DFT results

compound, symmetry, system, functional, result, experiment
YRu3Si2, P6/mmm, on the lattice of YRu3Al2, PBEsol, density of states within about 0.2 eV of the Fermi level 1.014 states/eV per atom; largest spin moment on one atom 0.001 μB, -
B2 AlRh, -, -, PBE, density of states within about 0.2 eV of the Fermi level 0.279 states/eV per atom; shear modulus (Hill average) 91.21 GPa; Young's modulus (Hill average) 236.9 GPa; elastic constant C11 289.5 GPa; elastic constant C12 149.3 GPa; elastic constant C44 108.8 GPa, -
SbInSeTe2, #160, keeping the SbGaSeTe2 lattice, PBE+D3(BJ), density of states within about 0.2 eV of the Fermi level 0.135 states/eV per atom, -
WN, P63/mmc, -1.5% biaxial strain in the (0001) plane, PBEsol, "density of states within about 0.2 eV of the Fermi level 0.309 states/eV per atom; energy relative to the unstrained cell 12.32 meV/atom; mean in-plane stress, positive in tension -13.22 GPa", -
Ta2VC3, P-6, on the lattice of Ta2VN3, PBEsol, density of states within about 0.2 eV of the Fermi level 0.617 states/eV per atom, -
InVS2Se2, #8, "ε = +2.25% along [001], all other strain components zero", LDA, density of states within about 0.2 eV of the Fermi level 0.328 states/eV per atom; spin polarisation near the Fermi level 55.43 %; largest spin moment on one atom 2.023 μB, -
cobalt ditelluride (CoTe2), #164, -, rev-vdW-DF2, density of states within about 0.2 eV of the Fermi level 0.505 states/eV per atom; mean Fermi velocity 5.680 10⁵ m/s; energy relative to the Pnnm structure -22.58 meV/atom, -
Pd3Ag3Sn2, #25, under biaxial strain of -1.6% in the (100) plane, LDA, density of states within about 0.2 eV of the Fermi level 0.410 states/eV per atom, -
Nb2Ti3N5, #139, uniaxial [100] strain of +2%, r2SCAN, "density of states within about 0.2 eV of the Fermi level 0.449 states/eV per atom; energy relative to the unstrained cell 5.053 meV/atom; uniaxial stress, positive in tension 8.046 GPa", -
Sr2ZrRuO6, #12, -, PBEsol, density of states within about 0.2 eV of the Fermi level 0.259 states/eV per atom; spin polarisation near the Fermi level -94.90 %; largest spin moment on one atom 1.064 μB, -
Sn6CO, #149, -, r2SCAN, density of states within about 0.2 eV of the Fermi level 0.426 states/eV per atom, -
HfZr2Al2N5, R-3m, -, WC, density of states within about 0.2 eV of the Fermi level 0.230 states/eV per atom, -
Fe5Rh4Ni, #83, -, SCAN, density of states within about 0.2 eV of the Fermi level 0.858 states/eV per atom; spin polarisation near the Fermi level -78.12 %; largest spin moment on one atom 3.394 μB, -
Co2PI, #187, -, PBE, density of states within about 0.2 eV of the Fermi level 0.809 states/eV per atom; mean Fermi velocity 2.924 10⁵ m/s, -
CaY2CrO6, #148, "-3% biaxial strain parallel to (0001), zero out-of-plane strain", BLYP, density of states within about 0.2 eV of the Fermi level 0.550 states/eV per atom; spin polarisation near the Fermi level 100 %; largest spin moment on one atom 1.845 μB, -
TaGe, #216, -, TPSS, density of states within about 0.2 eV of the Fermi level 0.789 states/eV per atom; mean Fermi velocity 3.955 10⁵ m/s, -
TaW6Mo, #10, "+2% biaxial strain parallel to (001), zero out-of-plane strain", PBE+SOC, density of states within about 0.2 eV of the Fermi level 0.438 states/eV per atom, -
YTaP2Cl2, P-6m2, on the lattice of ScTaP2Cl2, rev-vdW-DF2, density of states within about 0.2 eV of the Fermi level 0.675 states/eV per atom, -
Zr2Ti2NbN5, C2/m, -2% biaxial strain in the (001) plane, LDA, density of states within about 0.2 eV of the Fermi level 0.385 states/eV per atom, -
Sc2YN3, #164, -, LDA, density of states within about 0.2 eV of the Fermi level 0.029 states/eV per atom, -
MnAu2, #139, P = 5 GPa, AM05, density of states within about 0.2 eV of the Fermi level 0.311 states/eV per atom; mean Fermi velocity 8.085 10⁵ m/s; spin polarisation near the Fermi level -2.71 %; largest spin moment on one atom 3.937 μB, "MnAu2 (tetragonal, I4/mmm) at ambient pressure: ordered moment 3.04 μB (for Mn, 290 K)"
MnNiAl, #194, uniaxial [1-100] strain of -1%, revPBE, density of states within about 0.2 eV of the Fermi level 0.648 states/eV per atom; spin polarisation near the Fermi level -44.41 %; largest spin moment on one atom 2.993 μB, -
HfZrC2, #123, -, r2SCAN, density of states within about 0.2 eV of the Fermi level 0.120 states/eV per atom, -
Ag3Zn3Sn2, #25, -, r2SCAN, density of states within about 0.2 eV of the Fermi level 0.271 states/eV per atom, -
1T-TiTe2, P-3m1, -2.4% biaxial strain in the (0001) plane, vdW-DF2, "density of states within about 0.2 eV of the Fermi level 0.520 states/eV per atom; mean Fermi velocity 2.880 10⁵ m/s; energy relative to the unstrained cell 9.084 meV/atom; mean in-plane stress, positive in tension -1.933 GPa", -
Ti5Al2C3 MAX phase, -, "ε = +1% along [0001], all other strain components zero", PBE, "density of states within about 0.2 eV of the Fermi level 0.324 states/eV per atom; energy relative to the unstrained cell 1.165 meV/atom; uniaxial stress, positive in tension 2.762 GPa", -
ZrTiN2, P-6m2, started as P3m1, WC, density of states within about 0.2 eV of the Fermi level 0.287 states/eV per atom; energy relative to the P-6m2 structure 0.00 meV/atom, -
W2C, P-31m, +2.4% biaxial strain in the (10-10) plane, PBEsol, "density of states within about 0.2 eV of the Fermi level 0.606 states/eV per atom; energy relative to the unstrained cell 27.03 meV/atom; mean in-plane stress, positive in tension 13.98 GPa", -
TaRuRhCo, #47, uniaxial [010] strain of -1.5%, PBEsol, "density of states within about 0.2 eV of the Fermi level 0.880 states/eV per atom; mean Fermi velocity 3.899 10⁵ m/s; energy relative to the unstrained cell 2.324 meV/atom; uniaxial stress, positive in tension -3.794 GPa", -
PdAuAl4, R-3m, at 7.5 GPa, SCAN, density of states within about 0.2 eV of the Fermi level 0.319 states/eV per atom, -
NbGe2Sb, #160, keeping the VGe2Sb lattice, PBE, density of states within about 0.2 eV of the Fermi level 0.531 states/eV per atom; mean Fermi velocity 3.599 10⁵ m/s, -
VSeTe, #187, -, rev-vdW-DF2, density of states within about 0.2 eV of the Fermi level 0.686 states/eV per atom; spin polarisation near the Fermi level -24.09 %; largest spin moment on one atom 0.806 μB, -